{"compound": "ZrSn3S5Se3", "space_group": "R3m", "method": "r²SCAN", "directionally averaged hole effective mass (harmonic mean) [m0]": 0.508}
{"compound": "ZnGa4P4S", "space_group": "R3m", "method": "r²SCAN+D3(BJ)-ATM", "directionally averaged hole effective mass (harmonic mean) [m0]": 0.281}
{"compound": "CdZn₇S₅Se₃", "space_group": "P3m1", "method": "GGA-PBEsol", "directionally averaged hole effective mass (harmonic mean) [m0]": 0.383}
{"compound": "Al3GaSi2O10", "space_group": "Pnn2", "method": "r²SCAN", "remark": "doubtful", "directionally averaged hole effective mass (harmonic mean) [m0]": 3.964}
{"compound": "Li₂GeN₂", "space_group": "I4/mmm", "method": "r²SCAN", "directionally averaged hole effective mass (harmonic mean) [m0]": 1.117}
{"compound": "Rb2AgBiCl6", "space_group": "Fm-3m", "method": "mBJ", "directionally averaged hole effective mass (harmonic mean) [m0]": 0.485}
{"compound": "AuSnAs", "space_group": "R3m", "method": "PBEsol+D3", "directionally averaged hole effective mass (harmonic mean) [m0]": 0.225}
{"compound": "Ag₂Bi₂O₂SSe", "space_group": "P4mm", "method": "rVV10", "directionally averaged hole effective mass (harmonic mean) [m0]": 0.470, "G_VRH [GPa]": 25.79, "VRH Young's modulus [GPa]": 69.55, "elastic constant C11 [GPa]": 130.4, "elastic constant C12 [GPa]": 70.67}
{"compound": "Li₂TiTeO₆", "space_group": "R3", "method": "SCAN+rVV10", "directionally averaged hole effective mass (harmonic mean) [m0]": 3.297}
{"compound": "K₂PtTe₂", "space_group": "Cmc2₁", "method": "TM", "remark": "doubtful", "directionally averaged hole effective mass (harmonic mean) [m0]": 1.640}
{"compound": "Rb₄AuBr₃", "space_group": "Cmmm", "method": "WC", "remark": "doubtful", "directionally averaged hole effective mass (harmonic mean) [m0]": 3.819}
{"compound": "NbPtGa", "space_group": "F4̄3m", "method": "TASK", "remark": "doubtful", "directionally averaged hole effective mass (harmonic mean) [m0]": 0.345}
{"compound": "LiCuSe", "space_group": "F4̄3m", "method": "mBJ", "directionally averaged hole effective mass (harmonic mean) [m0]": 0.576}
{"compound": "AuIrO₂", "space_group": "P6₃/mmc", "method": "GGA-PBEsol", "remark": "doubtful: two programs disagree under PBEsol", "directionally averaged hole effective mass (harmonic mean) [m0]": 3.278}
{"compound": "CuCNO", "space_group": "P6₃mc", "method": "r²SCAN", "remark": "doubtful", "directionally averaged hole effective mass (harmonic mean) [m0]": 2.156}
{"compound": "Ca2HfS4", "space_group": "I4/mmm", "method": "optPBE-vdW", "directionally averaged hole effective mass (harmonic mean) [m0]": 0.730}